Calculated properties

With PET-OMat-S (machine-learned potential), we obtain for Ni<sub>2</sub>Ti (space group Fd-3m, #227) a highest phonon frequency at q = 0 for the cell used in the calculation of 409.0 cm^-1.
Calculations on InAu<sub>2</sub>Ca (space group I4/mmm, #139) with HISS (remark: doubtful: the cells may differ in a second way, such as a distortion that only some of them made, so their differences needn't come from the stated change) yield a highest phonon frequency at q = 0 for the cell used in the calculation of 210.0 cm^-1.
Calculations on RuNbTa (space group Fmm2, #42) with MACE-MPA-0 (machine-learned potential) yield a highest phonon frequency at q = 0 for the cell used in the calculation of 235.0 cm^-1 and a Ta<sub>2</sub>Ru–Nb<sub>2</sub>Ru mixing energy (I4/mmm endmembers as reference) of -12.22 meV per atom.
Calculations on GaKS<sub>2</sub> (space group C2/c, #15) with PBEsol yield a highest phonon frequency at q = 0 for the cell used in the calculation of 383.5 cm^-1.
With PET-OMat-S (machine-learned potential), we obtain for FeRh2Pb (space group I4/mmm) a highest phonon frequency at q = 0 for the cell used in the calculation of 195.7 cm^-1.
With PET-MAD-S 1.6 (machine-learned potential), we obtain for InTl<sub>2</sub>H<sub>3</sub>F<sub>6</sub> (space group C2/m, #12) a highest phonon frequency at q = 0 for the cell used in the calculation of 1423 cm^-1.
With SevenNet-0 (machine-learned potential), we obtain for Rh<sub>3</sub>CoTa<sub>2</sub> (space group P-1, #2) a highest phonon frequency at q = 0 for the cell used in the calculation of 188.0 cm^-1 and a TaRh<sub>2</sub>–TaCo<sub>2</sub> mixing energy (C2/m endmembers as reference) of 53.15 meV per atom.
With r2SCAN, we obtain for ScRbC<sub>2</sub>S<sub>4</sub>O<sub>2</sub> (space group P-1, #2) (remark: doubtful: two programs disagree under PBEsol) a highest phonon frequency at q = 0 for the cell used in the calculation of 1427 cm^-1.
Calculations on MgGeAs2 (space group Pna21) with PBEsol yield a highest phonon frequency at q = 0 for the cell used in the calculation of 289.2 cm^-1 and a directionally averaged hole effective mass (harmonic mean) of 0.177 m_0.
With PBEsol, we obtain for Sc<sub>2</sub>O<sub>3</sub> (space group P-42<sub>1</sub>c, #114) a highest phonon frequency at q = 0 for the cell used in the calculation of 721.1 cm^-1.
Calculations on CeNaS<sub>2</sub> (space group R-3m, #166) with PET-OMat-S (machine-learned potential) yield a highest phonon frequency at q = 0 for the cell used in the calculation of 241.8 cm^-1.
Calculations on HfCdZnO<sub>4</sub> (space group Amm2, #38) with r²SCAN+D3(BJ)-ATM yield a highest phonon frequency at q = 0 for the cell used in the calculation of 732.7 cm^-1.
Calculations on CuMn<sub>4</sub>Zr (space group F-43m, #216) with PBEsol yield a highest phonon frequency at q = 0 for the cell used in the calculation of 311.2 cm^-1, a ν<sub>H</sub> of 0.341, a polycrystalline longitudinal elastic wave velocity v<sub>l</sub> of 6.291 km s⁻¹, a transverse elastic wave velocity in the polycrystal of 3.092 km s⁻¹ and a Debye temperature (elastic) of 446.0 K.
Calculations on AgNaC<sub>2</sub> (space group P-6m2, #187) with r2SCAN yield a highest phonon frequency at q = 0 for the cell used in the calculation of 2007 cm^-1.
Calculations on SnC (space group P4<sub>2</sub>/mnm, #136) with r2SCAN yield a highest phonon frequency at q = 0 for the cell used in the calculation of 694.5 cm^-1.
Calculations on In4SbPBi2 (space group I-4) with r2SCAN yield a highest phonon frequency at q = 0 for the cell used in the calculation of 288.8 cm^-1 and an In<sub>2</sub>SbBi–In<sub>2</sub>PBi mixing energy (I-42d endmembers as reference) of 7.114 meV per atom.
With PET-MAD-S 1.6 (machine-learned potential), we obtain for TaRb<sub>3</sub>Te<sub>2</sub>Po<sub>2</sub> (space group Fmm2, #42) a highest phonon frequency at q = 0 for the cell used in the calculation of 214.9 cm^-1.
With PET-OMat-S (machine-learned potential), we obtain for ZrZnIr<sub>2</sub> (space group I4/mmm, #139) a highest phonon frequency at q = 0 for the cell used in the calculation of 229.8 cm^-1.
With HSE06, we obtain for RbKCs<sub>2</sub>O<sub>4</sub>Cl<sub>2</sub> (space group Cm, #8) a highest phonon frequency at q = 0 for the cell used in the calculation of 1262 cm^-1 and a CsRbO<sub>2</sub>Cl–CsKO<sub>2</sub>Cl mixing energy (Cm endmembers as reference) of -2.376 meV per atom.
Calculations on Sr2TlInBr5Cl (space group P1) with r2SCAN yield a highest phonon frequency at q = 0 for the cell used in the calculation of 209.1 cm^-1 and a Sr<sub>2</sub>TlInBr<sub>6</sub>–Sr<sub>2</sub>TlInCl<sub>6</sub> mixing energy (R3 endmembers as reference) of 0.445 meV per atom.
With LDA, we obtain for Ba<sub>4</sub>SeSH<sub>4</sub> (space group Cmmm, #65) a highest phonon frequency at q = 0 for the cell used in the calculation of 899.5 cm^-1.
Calculations on La<sub>3</sub>P<sub>2</sub>Se (space group C2/m, #12) with PET-OMat-S (machine-learned potential) yield a highest phonon frequency at q = 0 for the cell used in the calculation of 255.8 cm^-1.
Calculations on TaNbPd4 (space group C2/m) with PET-MAD-S 1.6 (machine-learned potential) yield a highest phonon frequency at q = 0 for the cell used in the calculation of 235.9 cm^-1 and a TaPd<sub>2</sub>–NbPd<sub>2</sub> mixing energy (Immm endmembers as reference) of 0.391 meV per atom.
With PET-MAD-S 1.6 (machine-learned potential), we obtain for RaBe2As2 (space group I4/mmm) a highest phonon frequency at q = 0 for the cell used in the calculation of 516.7 cm^-1.
With PBEsol, we obtain for AcCuF6 (space group C2/m) (at 2.5 GPa) a highest phonon frequency at q = 0 for the cell used in the calculation of 567.8 cm^-1 and a maximum site-projected spin moment of 1.100 Bohr magnetons.
With HSE06+D3(BJ), we obtain for Ta2O5 (space group C2/m) a highest phonon frequency at q = 0 for the cell used in the calculation of 946.5 cm^-1.
With HSE06, we obtain for SrRbCsSe<sub>2</sub>O<sub>8</sub> (space group R3m, #160) a highest phonon frequency at q = 0 for the cell used in the calculation of 943.3 cm^-1.
Calculations on HfTaC (space group P-1, #2) with SevenNet-l3i5 (machine-learned potential) yield a highest phonon frequency at q = 0 for the cell used in the calculation of 672.3 cm^-1.
Calculations on In3Al2AsN2P2 (space group Cm) with PBEsol yield a highest phonon frequency at q = 0 for the cell used in the calculation of 680.1 cm^-1 and an In<sub>3</sub>Al<sub>2</sub>N<sub>3</sub>P<sub>2</sub>–In<sub>3</sub>Al<sub>2</sub>As<sub>3</sub>P<sub>2</sub> mixing energy (Cm endmembers as reference) of 62.00 meV per atom.
With r2SCAN, we obtain for Bi<sub>3</sub>Cd<sub>2</sub>Ca<sub>2</sub>K<sub>4</sub>Sb (space group Fmm2, #42) a highest phonon frequency at q = 0 for the cell used in the calculation of 199.8 cm^-1 and a K<sub>2</sub>CaCdSb<sub>2</sub>–K<sub>2</sub>CaCdBi<sub>2</sub> mixing energy (P-4m2 endmembers as reference) of 0.803 meV per atom.
With B3LYP, we obtain for Ga<sub>3</sub>Ru (space group P4<sub>2</sub>/mnm, #136) a highest phonon frequency at q = 0 for the cell used in the calculation of 295.0 cm^-1.
With WC, we obtain for PbSn<sub>8</sub>Ge (space group P4/m, #83) a highest phonon frequency at q = 0 for the cell used in the calculation of 108.0 cm^-1.